First-principles data

Within LAK on r2SCAN geometries, Ge (Fd-3m) with N on 1.56% of the Ge sites (6.8×10²⁰ cm⁻³) (periodic array of neutral dopants, at the undoped r2SCAN lattice, no spin-orbit coupling, conduction band edge taken at L) (remark: not checked against measurements) is found to have a theoretical undoped host band gap of 0.754 eV.
Within r2SCAN, SnO2 (P42/mnm) with Zr on 6.25% of the Sn sites (1.7×10²¹ cm⁻³) (periodic array of neutral dopants, at the undoped r2SCAN lattice, no spin-orbit coupling) (remark: not checked against measurements) is found to have a theoretical undoped host band gap of 1.787 eV and a theoretical energy gap between the highest occupied and lowest unoccupied bands of the doped cell on the k-point mesh of 2.070 eV.